| formula | theory | remark | result |
|---|---|---|---|
| Ga substituting for In in free-standing monolayer InSe | rev-vdW-DF2 | a lower bound, as the guest's own compounds aren't counted; not checked against measurements | In-rich formation energy for charge state q = 0, with gallium supplied from solid Ga -0.09 eV; Se-rich formation energy for charge state q = 0, with gallium supplied from solid Ga -0.98 eV |
| Be on B's site in free-standing monolayer h-BN | r²SCAN+rVV10 | depends on the cell's size; a lower bound, as the guest's own compounds aren't counted; not checked against measurements | B-rich formation energy for charge state q = 0, with beryllium supplied from its hcp metal 3.53 eV; N-rich formation energy for charge state q = 0, with beryllium supplied from its hcp metal 0.84 eV |
| Mo-substitutional P in freestanding ML 2H-MoTe2 | rev-vdW-DF2 | not checked against measurements | formation energy when neutral (from black P and bcc Mo) 2.94 eV |
| Hf on W's site beside an adatom of H in free-standing monolayer 2H-WS2 | DFT-HSE06 | the same atoms are lower as another defect; not checked against measurements | formation energy when neutral (from hcp Hf, H2 gas and bcc W) -0.03 eV |
| Nb on W's site beside N on Se's site in free-standing monolayer 2H-WSe2 | DFT-HSE06 | a lower bound, as the guest's own compounds aren't counted; not checked against measurements | charge-neutral defect formation energy for tungsten-rich growth, with niobium from the body-centered cubic metal and nitrogen from N2 gas -0.52 eV; charge-neutral defect formation energy for selenium-rich growth, with niobium from the body-centered cubic metal and nitrogen from N2 gas -1.50 eV |
| CN-for-Se substitution in a suspended 2H-MoSe2 monolayer | DFT-HSE06 | a lower bound, as the guest's own compounds aren't counted; not checked against measurements | zero-charge formation energy under molybdenum-rich conditions, with carbon from graphite and nitrogen from N2 gas 2.41 eV; zero-charge formation energy under selenium-rich conditions, with carbon from graphite and nitrogen from N2 gas 3.56 eV |
| S on Se's site in free-standing monolayer 1T-SnSe2 | DFT-HSE06 | not checked against measurements | formation energy when neutral (from α-S and solid Se) -0.05 eV |
| Ru_Pt in free-standing monolayer 1T-PtSe2 | DFT-HSE06 | a hybrid suits the metal reservoir poorly; a lower bound, as the guest's own compounds aren't counted; not checked against measurements | Pt-rich formation energy for charge state q = 0, with ruthenium supplied from its hcp metal 1.18 eV; Se-rich formation energy for charge state q = 0, with ruthenium supplied from its hcp metal -0.37 eV |
| an adatom of H on the Se face on free-standing monolayer WSSe (Janus 2H) | rev-vdW-DF2 | the same atoms are lower as another defect; not checked against measurements | formation energy of the neutral defect relative to gas-phase H2 1.98 eV |
| F_S in free-standing monolayer 1T-SnS2 | r²SCAN+rVV10 | depends on the cell's size; a carrier spreads over the cell; not checked against measurements | neutral-defect formation energy versus F2(g) and α-S -2.02 eV |
| free-standing puckered SnSe ML with Se at one Sn site | rev-vdW-DF2 | the same atoms are lower as another defect; not checked against measurements | q = 0 formation energy w.r.t. solid Se and α-Sn 1.85 eV; formation energy of the neutral defect under Sn-rich conditions 2.54 eV; formation energy of the neutral defect under Se-rich conditions 1.17 eV |
| Mo-substitutional Au in freestanding ML 2H-MoS2 | DFT-HSE06 | not checked against measurements | defect formation energy at q = 0 with bulk fcc Au and bcc Mo reservoirs 7.59 eV |
| interstitial S inside the layer of free-standing monolayer GaS | r²SCAN+rVV10 | not checked against measurements | charge-neutral formation energy, α-S reference 0.28 eV; formation energy of the neutral defect under Ga-rich conditions 1.75 eV; formation energy of the neutral defect under S-rich conditions 0.28 eV |
| Ta on W's site in free-standing monolayer 2H-WTe2 | r²SCAN+rVV10 | not checked against measurements | E_form (neutral) relative to body-centered cubic Ta and W -0.86 eV |
| an adatom of O on free-standing monolayer 1T-ZrS2 | DFT-HSE06 | the same atoms are lower as another defect; not checked against measurements | formation energy of the neutral defect relative to gas-phase O2 -0.42 eV |
| isolated Au adatom on a free-standing β-As monolayer | r²SCAN+rVV10 | not checked against measurements | formation enthalpy of the neutral defect with respect to fcc Au 2.07 eV |
| Ti_Hf in free-standing monolayer 1T-HfS2 | r²SCAN+rVV10 | not checked against measurements | formation energy when neutral (from hcp Ti and hcp Hf) 1.03 eV |